DFT results

According to r²SCAN+rVV10, K2SeS2 (Cmc21) has a piezoelectric d coefficient for hydrostatic loading of 8.9 pC/N, a lowest eigenvalue of the piezoelectric strain tensor d_3jk (field along polar axis 3) of -2.7 pC/N, a maximum shear piezoelectric coefficient of 13.5 pC/N and a maximum thickness-shear electromechanical coupling coefficient k² of 3.4 %.
At the r2SCAN level, Li2ZrTeO6 (R3) shows a piezoelectric d coefficient for hydrostatic loading of 5.4 pC/N, a lowest eigenvalue of the piezoelectric strain tensor d_3jk (field along polar axis 3) of -0.8 pC/N, a maximum shear piezoelectric coefficient of 3.9 pC/N and a maximum thickness-shear electromechanical coupling coefficient k² of 0.9 %.
According to r2SCAN, Na3PO4 (Pmn21) has a piezoelectric d coefficient for hydrostatic loading of 0.4 pC/N, a lowest eigenvalue of the piezoelectric strain tensor d_3jk (field along polar axis 3) of -8.01 pC/N, a maximum shear piezoelectric coefficient of 18.3 pC/N and a maximum thickness-shear electromechanical coupling coefficient k² of 16.7 %.
At the r²SCAN+rVV10 level, ZnTe (F-43m) shows a piezoelectric d coefficient for hydrostatic loading of 0.0 pC/N, a maximum shear piezoelectric coefficient of 1.62 pC/N and a maximum thickness-shear electromechanical coupling coefficient k² of 0.1 %.
At the r2SCAN level, Bi24Ta2O41 (P222) shows a piezoelectric d coefficient for hydrostatic loading of 0.0 pC/N, a maximum shear piezoelectric coefficient of 61.0 pC/N and a maximum thickness-shear electromechanical coupling coefficient k² of 3.7 %.
At the r2SCAN level, Cd3BeSe4 (I-42m) shows a piezoelectric d coefficient for hydrostatic loading of 0.0 pC/N, a maximum shear piezoelectric coefficient of 5.28 pC/N and a maximum thickness-shear electromechanical coupling coefficient k² of 0.9 %.
According to r2SCAN, Cu2ZnIn2S5 (Cm) has a piezoelectric d coefficient for hydrostatic loading of 0.2 pC/N, a maximum shear piezoelectric coefficient of 7.1 pC/N and a maximum thickness-shear electromechanical coupling coefficient k² of 1.9 %.
According to r2SCAN, ScGaO3 (P63cm) has a piezoelectric d coefficient for hydrostatic loading of 0.8 pC/N, a lowest eigenvalue of the piezoelectric strain tensor d_3jk (field along polar axis 3) of -0.84 pC/N, a maximum shear piezoelectric coefficient of 2.7 pC/N and a maximum thickness-shear electromechanical coupling coefficient k² of 0.5 %.
At the r²SCAN+rVV10 level, Y3GaO6 (Cmc21) shows a piezoelectric d coefficient for hydrostatic loading of 0.1 pC/N, a lowest eigenvalue of the piezoelectric strain tensor d_3jk (field along polar axis 3) of -0.8 pC/N, a maximum shear piezoelectric coefficient of 5.8 pC/N and a maximum thickness-shear electromechanical coupling coefficient k² of 1.5 %.
According to r²SCAN+rVV10, BiTeO4 (Cc) has a piezoelectric d coefficient for hydrostatic loading of 3.1 pC/N, a maximum shear piezoelectric coefficient of 73.2 pC/N and a maximum thickness-shear electromechanical coupling coefficient k² of 22.2 %.
At the r2SCAN level, Ag2CdGeS4 (Pmn21) shows a piezoelectric d coefficient for hydrostatic loading of 0.7 pC/N, a lowest eigenvalue of the piezoelectric strain tensor d_3jk (field along polar axis 3) of -7.2 pC/N, a maximum shear piezoelectric coefficient of 16.9 pC/N and a maximum thickness-shear electromechanical coupling coefficient k² of 5.7 %.
At the r2SCAN level, wurtzite ZnO shows a piezoelectric d coefficient for hydrostatic loading of 0.1 pC/N, a lowest eigenvalue of the piezoelectric strain tensor d_3jk (field along polar axis 3) of -5.9 pC/N, a maximum shear piezoelectric coefficient of 16.7 pC/N and a maximum thickness-shear electromechanical coupling coefficient k² of 14.4 %.
According to r2SCAN, CuAlSiO4 (R3c) has a piezoelectric d coefficient for hydrostatic loading of 0.8 pC/N, a lowest eigenvalue of the piezoelectric strain tensor d_3jk (field along polar axis 3) of -2.05 pC/N, a maximum shear piezoelectric coefficient of 7.8 pC/N and a maximum thickness-shear electromechanical coupling coefficient k² of 5.3 %.
According to r2SCAN, C-type GaP3O9 (Cc) has a piezoelectric d coefficient for hydrostatic loading of 0.258 pC/N, a maximum shear piezoelectric coefficient of 0.8 pC/N and a maximum thickness-shear electromechanical coupling coefficient k² of 0.0 %.
According to r2SCAN, wurtzite-stannite Ag2ZnGeS4 has a piezoelectric d coefficient for hydrostatic loading of 0.2 pC/N, a lowest eigenvalue of the piezoelectric strain tensor d_3jk (field along polar axis 3) of -4.5 pC/N, a maximum shear piezoelectric coefficient of 13.8 pC/N and a maximum thickness-shear electromechanical coupling coefficient k² of 3.8 %.
At the r2SCAN level, Sc2SnO5 (Amm2) shows a piezoelectric d coefficient for hydrostatic loading of 0.5 pC/N, a lowest eigenvalue of the piezoelectric strain tensor d_3jk (field along polar axis 3) of -0.45 pC/N, a maximum shear piezoelectric coefficient of 2.6 pC/N and a maximum thickness-shear electromechanical coupling coefficient k² of 0.2 %.
According to r2SCAN, La3Ga5GeO14 (P3) has a piezoelectric d coefficient for hydrostatic loading of 1.3 pC/N, a lowest eigenvalue of the piezoelectric strain tensor d_3jk (field along polar axis 3) of -0.1 pC/N, a maximum shear piezoelectric coefficient of 11.0 pC/N and a maximum thickness-shear electromechanical coupling coefficient k² of 2.49 %.